Computed values

## chalcopyrite MgGeAs2
r²SCAN results
√⟨u²⟩ per Cartesian component for Mg at 298 K: 0.118 angstrom
√⟨u²⟩ per Cartesian component for Ge at 298 K: 0.095 angstrom
√⟨u²⟩ per Cartesian component for As at 298 K: 0.100 angstrom

## Ba2Zn7F18 in P-1
r²SCAN results
remark: without LO-TO splitting
maximum zone-center phonon frequency (no LO-TO splitting): 516 cm⁻¹

## PbSnS3 in Pnma, T = 300 K
r²SCAN+rVV10 results
phonon frequency at 50% of cumulative κ_lat (grain size 100 nm): 48 cm⁻¹
phonon frequency at 90% of cumulative κ_lat (grain size 100 nm): 144 cm⁻¹

## Tl4SiS4 in Cc
r²SCAN and r²SCAN+rVV10 results
max. EO coefficient rij: 14.0 pm/V
largest product of the cubed refractive index and the Pockels coefficient: 275 pm/V
max. EO figure of merit n³r/εr (εr parallel to the field): 8.44 pm/V

## tetragonal garnet CaGeO3, T = 600 K
r²SCAN results
median mean free path of heat-carrying phonons: 22 nm
v_median of heat-carrying phonons: 3.7 km/s
median τph (heat carriers): 5.1 ps

## BaDyCuTe3 in Cmcm, T = 300 K
r²SCAN+rVV10 results
κ_lat (a axis): 2.5 W/mK
κL along b: 1.0 W/mK
lattice thermal conductivity κl in the c direction: 1.3 W/mK

## Cu2CdGeSeS3 in Cm
HSE06 + spin-orbit coupling results
S (undoped, highest-σ direction, 900 K): -479 μV/K
S (undoped, second-best conducting axis, 900 K): -398 μV/K
S (undoped, third-best conducting axis, 900 K): -512 μV/K

## PdSnF6 in R-3, at 300 K
r²SCAN results
κ_lat (a axis): 4.7 W/mK
κL along b: 4.7 W/mK
lattice thermal conductivity κl in the c direction: 6.6 W/mK

## Mg2GaTaN4 in Pmn21, T = 600 K
r²SCAN results
cubic force at classical thermal amplitudes (% of harmonic): 20
% of heat-carrying phonon scattering from 4ph processes: 5
percent of lattice heat conduction due to interband phonon tunneling: 1

## BaCuScSe3 in Cmcm, p-type conduction
HSE06 + spin-orbit coupling results
peak τ-scaled power factor σS²/τ at 300 K: 4.6 ×10¹⁰ W/(m K² s)
peak τ-scaled power factor σS²/τ at 600 K: 14 ×10¹⁰ W/(m K² s)
peak τ-scaled power factor σS²/τ at 900 K: 25 ×10¹⁰ W/(m K² s)

## NaTl3Cu4Te2O12 in C2/m
r²SCAN and HSE06 results
wavenumber of the most intense infrared band: 459 cm⁻¹
integrated IR intensity (strongest peak): 2357 km/mol
total infrared absorption intensity: 11968 km/mol
highest polar LO phonon frequency: 712 cm⁻¹

## YAg3Se3 in R-3, electrons as charge carriers
r²SCAN + spin-orbit coupling results
peak τ-scaled power factor σS²/τ at 300 K: 1.6 ×10¹⁰ W/(m K² s)
peak τ-scaled power factor σS²/τ at 600 K: 4.5 ×10¹⁰ W/(m K² s)
peak τ-scaled power factor σS²/τ at 900 K: 8.2 ×10¹⁰ W/(m K² s)

## CaMnP4O12 in C2/c
r²SCAN+U results
max. phonon frequency: 1355 cm⁻¹
frequency of the uppermost LO branch as q → 0: 1343 cm⁻¹
phonon band center: 513 cm⁻¹
Debye temperature θD from the average phonon frequency: 985 K
width of the widest forbidden frequency range between phonon bands: 102 cm⁻¹
ZPVE: 95.5 meV per atom

## Zr2TiO6 in P42/mnm
r²SCAN results
large-polaron binding energy for holes: 266 meV
electron Fröhlich polaron binding energy: 351 meV

## La2CuSbS5 in Ima2, electrons
HSE06 + spin-orbit coupling results
Seebeck coefficient S at T = 900 K and doping concentration 1e+18 cm⁻³: -699 μV/K
Seebeck coefficient S at T = 900 K and doping concentration 1e+19 cm⁻³: -501 μV/K
Seebeck coefficient S at T = 900 K and doping concentration 1e+20 cm⁻³: -303 μV/K
Seebeck coefficient S at T = 900 K and doping concentration 1e+21 cm⁻³: -109 μV/K

## Y2Ti2O7 in Cmc21
r²SCAN results
elastic modulus c44: 21.5 GPa
elastic modulus c55: 103 GPa
elastic modulus c66: 64.9 GPa

## VCo2Ni in R-3m
r²SCAN results
slope of ω(P) for the highest-energy phonon: 3.3 cm-1/GPa
Gruneisen parameter of the highest phonon mode: 2.08
lowest mode Grüneisen constant from 50 cm-1 upwards: 1.38
bulk modulus B: 202 GPa

## CdI2-type HfS2
r²SCAN+rVV10 results
mean vibrational wavenumber of the Hf sublattice: 112 cm⁻¹
mean vibrational wavenumber of the S sublattice: 265 cm⁻¹

## BaAlGeF in P4/nmm, at 300 K
r²SCAN results
phonon frequency at 50% of cumulative κ_lat (grain size 100 nm): 81 cm⁻¹
phonon frequency at 90% of cumulative κ_lat (grain size 100 nm): 238 cm⁻¹

## 2H delafossite AgAlO2, T = 300 K
r²SCAN results
frequency at 50% cumulative lattice thermal conductivity: 124 cm⁻¹
frequency at 90% cumulative lattice thermal conductivity: 389 cm⁻¹

## CaMg14CrO16 in Pmmm
r²SCAN+U and HSE06 results
wavenumber of the most intense infrared band: 384 cm⁻¹
integrated IR intensity (strongest peak): 3571 km/mol
total infrared absorption intensity: 19607 km/mol
highest polar LO phonon frequency: 730 cm⁻¹

## Al2GeSe in I-42d, T = 600 K
r²SCAN results
κ_lat (a axis): 10 W/mK
κL along b: 10 W/mK
lattice thermal conductivity κl in the c direction: 9.9 W/mK

## K2BiScTe4 in P2/m, T = 300 K
r²SCAN+rVV10 results
lattice heat conductivity: 1.9 W/mK
lattice thermal conductivity κ_pure of isotopically pure material: 1.9 W/mK
κL at 100 nm grain size: 1.5 W/mK
lattice thermal diffusivity: 1.6 mm²/s
ρc_v: 1.18 MJ/(m³ K)
anharmonic phonon line width in % of frequency (heat-capacity-weighted average): 2.3

## CsAs4F13 in I-4
r²SCAN results
position of the strongest Raman peak: 656 cm⁻¹
% of total integrated Raman intensity in the dominant peak: 22
differential Raman cross section per unit volume of the strongest line: 70 ×10⁻⁹ per cm per sr
total Raman scattering efficiency S: 320 ×10⁻⁹ per cm per sr
average electronic permittivity εel: 2.27

## Ca(PF6)F in P-1
r²SCAN results
F_vib(50 K): 71 meV per atom
F_vib(100 K): 69 meV per atom
F_vib(200 K): 59 meV per atom
F_vib(298 K): 42 meV per atom
F_vib(600 K): -45 meV per atom
F_vib(1000 K): -214 meV per atom

## BaCaCdSb2 in Cmc21, T = 600 K
r²SCAN+rVV10 results
lattice heat conductivity: 0.86 W/mK
lattice thermal conductivity κ_pure of isotopically pure material: 0.86 W/mK
κL at 100 nm grain size: 0.71 W/mK
lattice thermal diffusivity: 0.69 mm²/s
ρc_v: 1.25 MJ/(m³ K)
anharmonic phonon line width in % of frequency (heat-capacity-weighted average): 3.8

## V3As2O9 in P4bm, T = 300 K
r²SCAN+U+rVV10 results
frequency at 50% cumulative lattice thermal conductivity: 65 cm⁻¹
frequency at 90% cumulative lattice thermal conductivity: 162 cm⁻¹

## Ba5Y8Mn4O21 in I4/m, Mn 2p3/2 core level
HSE results
VBM-referenced binding energy (BE): 637.93 eV

## Sr2MgP2 in Ibam
r²SCAN and r²SCAN+rVV10 results
highest polar LO phonon frequency: 369 cm⁻¹

## Li3Sr2C6O6N6F in P63/m, at 300 K
r²SCAN results
κ_lat (a axis): 2.2 W/mK
κL along b: 2.2 W/mK
lattice thermal conductivity κl in the c direction: 1.9 W/mK

## double perovskite Ca2ScSbO6, T = 300 K
r²SCAN results
κ_lat (a axis): 6.7 W/mK
κL along b: 6.7 W/mK
lattice thermal conductivity κl in the c direction: 7.2 W/mK

## BaBi2O6 in P-31m
r²SCAN results
average electronic permittivity εel: 4.00
isotropic average of the static dielectric tensor: 11.4
mean polar phonon frequency: 45 meV
mean phonon frequency: 37 meV